tetragonal LaPdAuGe2(1 0 0) (P4/nmm, #129) (6.6 Å thin film) was studied in PBEsol, where its theoretical band-gap energy equals 0.0 eV.
The (001) surface of AuSn5P4 (I4/mmm) (13.8 Å film) was studied in HSE06, where its theoretical band-gap energy equals 0.0 eV.
Within HSE06, hexagonal Sc3ZnAl3Si2 (P-62m, #189) is found to have a theoretical band-gap energy of 0.0 eV.
trigonal PdNi(11-20) (P3m1, #156) (7.9 Å thin film) was studied in HISS, where its theoretical band-gap energy equals 0.0 eV.